Simulation summary

Within PET-OMAD-S (machine-learned potential), In₂AuCu₂ in P3m1 ((10-10) in-plane biaxial strain of -1%) is found to have an energy relative to the unstrained cell of 1.571 meV/atom and a mean in-plane stress, positive in tension of -1.435 GPa.

ordered ZnS₀.₅Se₀.₅ in Cm (under biaxial strain of +1% in the (100) plane, other dimensions fixed) was studied in MACE-MPA-0 (machine-learned potential), where its energy relative to the unstrained cell equals 2.047 meV/atom and its mean in-plane stress, positive in tension equals 1.457 GPa.

Within MACE-MPA-0 (machine-learned potential), NiCoIr₂Si₄ in Pm (applied [001]–[010] shear of +3.6%) is found to have an energy relative to the unstrained cell of 6.909 meV/atom and a shear stress of 4.580 GPa.

mercuric telluride in F-43m (+2.4% axial strain in the [001] direction) was studied in PBEsol, where its energy relative to the unstrained cell equals 1.333 meV/atom and its uniaxial stress, positive in tension equals 0.558 GPa.

Within Stillinger-Weber (force field), a sheet of WSSe (uniaxial strain of +4% parallel to the shortest primitive vector) is found to have an energy relative to the unstrained cell of 17.10 meV/atom and a uniaxial stress, positive in tension of 4.487 N/m.

FeB-type hafnium monosilicide (applied [010]–[100] shear of +4.5%) was studied in PET-OMAD-S (machine-learned potential), where its energy relative to the unstrained cell equals 14.30 meV/atom and its shear stress equals 6.124 GPa.

Within SevenNet-l3i5+D3(BJ) (machine-learned potential), MoW₃S₃Se₅ in P3m1 (-1% axial strain in the [11-20] direction) is found to have an energy relative to the unstrained cell of 0.800 meV/atom and a uniaxial stress, positive in tension of -1.338 GPa.

TiZr₂HfO₈ in Pm (under biaxial strain of +2.4% in the (001) plane, other dimensions fixed) was studied in PBEsol, where its energy relative to the unstrained cell equals 11.50 meV/atom and its mean in-plane stress, positive in tension equals 6.842 GPa.

Pd₃CoSi₄ in Pm ((001) in-plane biaxial strain of +1.2%) was studied in PBE (remark: doubtful: it includes the strain energy of another functional's geometry), where its energy relative to the unstrained cell equals -2.762 meV/atom.

alpha-caesium chloride ((110) in-plane biaxial strain of -0.75%) was studied in PBE, where its energy relative to the unstrained cell equals 0.450 meV/atom and its mean in-plane stress, positive in tension equals -0.206 GPa.

zinc-blende aluminium phosphide in F-43m (applied [110]–[001] shear of +2.25%) was studied in GFN1-xTB (tight binding), where its energy relative to the unstrained cell equals 1.657 meV/atom and its shear stress equals 1.105 GPa.

GaCd₂CuS₄ in I-42m ((100) in-plane biaxial strain of -3.6%) was studied in PBE, where its energy relative to the unstrained cell equals 12.99 meV/atom and its mean in-plane stress, positive in tension equals -2.623 GPa.

Ga4Al4P7As in P3m1 (-0.5% uniaxial strain along [0001]) was studied in GFN1-xTB (tight binding), where its energy relative to the unstrained cell equals 0.223 meV/atom and its uniaxial stress, positive in tension equals -0.642 GPa.

Within PBEsol, ordered CoGe₀.₂₅Si₀.₇₅ in R3 ((0001) in-plane biaxial strain of -2.25%) is found to have an energy relative to the unstrained cell of 14.86 meV/atom and a mean in-plane stress, positive in tension of -9.970 GPa.

Within LAK, KNbO3 in Pm-3m (+2.25% biaxial strain in the (001) plane) is found to have an energy relative to the unstrained cell of 16.34 meV/atom and a mean in-plane stress, positive in tension of 8.877 GPa.

ordered Ge₀.₇₅Si₀.₂₅ in C2/m (+1% axial strain in the [001] direction) was studied in Tersoff (force field), where its energy relative to the unstrained cell equals 0.964 meV/atom and its uniaxial stress, positive in tension equals 1.410 GPa.

Within PET-MAD-S 1.6+D3(BJ) (machine-learned potential), Mo₃WS₃Se₅ in P3m1 (applied [0001]–[1-100] shear of +4.5%) is found to have an energy relative to the unstrained cell of -0.549 meV/atom and a shear stress of -0.309 GPa.

CuCo₅ in P-3m1 ((0001) in-plane biaxial strain of -0.8%) was studied in MACE-MPA-0 (machine-learned potential), where its energy relative to the unstrained cell equals 1.923 meV/atom and its mean in-plane stress, positive in tension equals -3.562 GPa.

niobium monophosphide in I4₁md ((100) in-plane biaxial strain of +1.5%) was studied in PBEsol, where its energy relative to the unstrained cell equals 6.409 meV/atom and its mean in-plane stress, positive in tension equals 4.434 GPa.

Within r2SCAN+rVV10, ordered AlP₀.₅As₀.₅ in P-4m2 (+1% axial strain in the [110] direction) is found to have an energy relative to the unstrained cell of 0.578 meV/atom and a uniaxial stress, positive in tension of 0.886 GPa.

Within PET-MAD-S 1.6+D3(BJ) (machine-learned potential), defect chalcopyrite cadmium aluminum sulfide ((110) in-plane biaxial strain of +2%) is found to have an energy relative to the unstrained cell of 4.965 meV/atom and a mean in-plane stress, positive in tension of 1.765 GPa.

Within PBE, GeSiN₂O in Cm (-1.5% axial strain in the [100] direction) is found to have an energy relative to the unstrained cell of 1.806 meV/atom and a uniaxial stress, positive in tension of -2.732 GPa.

Within PET-MAD-S 1.6 (machine-learned potential), dipotassium sodium aluminum hexafluoride in Fm-3m ((111) in-plane biaxial strain of -1.5%) is found to have an energy relative to the unstrained cell of 1.952 meV/atom and a mean in-plane stress, positive in tension of -1.593 GPa.

θ-aluminium oxide in C2/m (applied [010]–[100] shear of +1.5%) was studied in PET-OMAD-S (machine-learned potential), where its energy relative to the unstrained cell equals 0.793 meV/atom and its shear stress equals 1.785 GPa.

Within SevenNet-0 (machine-learned potential), cubic gallium(III) arsenide (+1.6% axial strain in the [110] direction) is found to have an energy relative to the unstrained cell of 1.340 meV/atom and a uniaxial stress, positive in tension of 1.129 GPa.

Within r²SCAN, GaAlCu₂O₄ in Imm2 ((001) in-plane biaxial strain of -1%) is found to have an energy relative to the unstrained cell of 3.314 meV/atom and a mean in-plane stress, positive in tension of -4.812 GPa.

TiSiC₂ in P3m1 (under biaxial strain of +2% in the (0001) plane, other dimensions fixed) was studied in r²SCAN, where its energy relative to the unstrained cell equals 12.15 meV/atom and its mean in-plane stress, positive in tension equals 8.743 GPa.

Pb9TiO11 in P4 (-2.25% biaxial strain in the (001) plane) was studied in PBE+D3(BJ) (remark: doubtful), where its energy relative to the unstrained cell equals 5.454 meV/atom.

Within MACE-MPA-0+D3(BJ) (machine-learned potential), BiAlO₃ in R-3 ((0001) in-plane biaxial strain of -1.2%) is found to have an energy relative to the unstrained cell of 2.381 meV/atom and a mean in-plane stress, positive in tension of -2.261 GPa.

lithium metathioborate in P3m1 (-2% axial strain in the [0001] direction) was studied in SevenNet-l3i5 (machine-learned potential), where its energy relative to the unstrained cell equals 2.450 meV/atom and its uniaxial stress, positive in tension equals -2.575 GPa.

Co₃Pt₂Fe₃ in P-4m2 ((001) in-plane biaxial strain of -0.5%) was studied in PET-OMat-S (machine-learned potential), where its energy relative to the unstrained cell equals 0.445 meV/atom and its mean in-plane stress, positive in tension equals -1.151 GPa.

BaAgAs in P63/mmc (-3% biaxial strain in the (10-10) plane) was studied in MACE-MPA-0 (machine-learned potential), where its energy relative to the unstrained cell equals 14.84 meV/atom and its mean in-plane stress, positive in tension equals -2.980 GPa.